First-principles data

With HSE06, we obtain for C₁₄H₁₀Li₂O₆ in P2₁/c, monoclinic a theoretical band gap of 1.79 eV.
With HSE06, we obtain for Bi2MnF11 in C2/c a theoretical band gap of 0.00 eV.
Calculations on Sc₄PCl₆ in Pbam, orthorhombic with HSE06 yield a theoretical band gap of 0.00 eV.
Calculations on C₂H₈N₂S₂Zn₂ in Pbca, orthorhombic with HSE06 yield a theoretical band gap of 4.50 eV.
With HSE06, we obtain for the lanthanum tin selenide LaSn₃Se₆ in P2₁/m, monoclinic a theoretical band gap of 0.00 eV.
With HSE06, we obtain for the nickel palladium oxide NiPdO in P4/mmm, tetragonal a theoretical band gap of 0.00 eV.
Calculations on In₅Bi₃ intermetallic in Cmmm, orthorhombic with r²SCAN+rVV10 yield a theoretical band gap of 0.00 eV. Experiment gives In5Bi3 (phase not stated) a band gap of 0 eV (a metal, no gap).
Calculations on the yttrium telluride Y₃Te₄ in I4/mmm, tetragonal with r²SCAN+rVV10 yield a theoretical band gap of 0.00 eV.
Calculations on ZrPd₈Ga₂ intermetallic in C2/m, monoclinic with r²SCAN yield a theoretical band gap of 0.00 eV.
Calculations on the europium hafnium nitride EuHf₂N₃ in P-3m1, trigonal with HSE06 yield a theoretical band gap of 0.00 eV.
With r²SCAN, we obtain for the lead chromium selenide PbCr₅Se₈ in C2/m, monoclinic a theoretical band gap of 0.00 eV.
With HSE06, we obtain for Rb2USe3S in Immm a theoretical band gap of 0.98 eV.
With HSE06, we obtain for the sodium tungsten fluoride Na₃WF₇ in Cm, monoclinic a theoretical band gap of 3.77 eV.
With HSE06, we obtain for the rubidium indium tin bromide RbInSnBr₆ in P312, trigonal a theoretical band gap of 2.78 eV.
Calculations on CaEuFeSbO₆ in Pm, monoclinic with HSE06 yield a theoretical band gap of 0.00 eV.
Calculations on V₂O(BO₃) in P2₁/c, monoclinic with HSE06 yield a theoretical band gap of 0.00 eV.
With HSE06, we obtain for KGd₂CuMo₄O₁₆ in C2/c, monoclinic a theoretical band gap of 2.11 eV.
Calculations on the strontium yttrium silver sulfide SrYAgS₃ in Pnma, orthorhombic with HSE06 yield a theoretical band gap of 2.67 eV.
With HSE06, we obtain for C4H4F3LiO6S in P21/c a theoretical band gap of 8.05 eV.
Calculations on Rb3Nb2AsSe11 in Cc with HSE06 yield a theoretical band gap of 1.95 eV.
With HSE06, we obtain for C10H22Br2N4O2 in P-1 a theoretical band gap of 5.70 eV.
Calculations on the cesium holmium indium bromide CsHoIn₂Br₆ in R3, rhombohedral with HSE06 (remark: 4f levels left out) yield a theoretical band gap of 3.85 eV.
With HSE06, we obtain for the potassium ytterbium beryllium fluoride K₂YbBe₂F₈ in R-3m, rhombohedral a theoretical band gap of 3.32 eV.
With HSE06, we obtain for the magnesium iron germanide MgFeGe in P4/nmm, tetragonal a theoretical band gap of 0.00 eV.
Calculations on C8H7Cl2N3S in P-1 with HSE06 yield a theoretical band gap of 2.93 eV.
Calculations on PdCl3 in C2/c with HSE06 yield a theoretical band gap of 1.35 eV.
Calculations on Ca₂Bi₂O₂Se₃ in C2/m, monoclinic with HSE06 yield a theoretical band gap of 1.24 eV.
With r²SCAN, we obtain for the cesium cerium fluoride CsCeF₅ in P2₁/c, monoclinic a theoretical band gap of 2.74 eV.
Calculations on the barium silver ruthenium chloride BaAg₂RuCl₈ in P-1, triclinic with HSE06 yield a theoretical band gap of 0.89 eV.
With HSE06, we obtain for C₆H₄N₂O₇U in C2, monoclinic a theoretical band gap of 4.16 eV.
With HSE06, we obtain for Na₃B₃O₄(OH)₄ in Cc, monoclinic a theoretical band gap of 6.67 eV.
Calculations on Ag₄AuZn₁₀ intermetallic in C2/m, monoclinic with r²SCAN yield a theoretical band gap of 0.00 eV.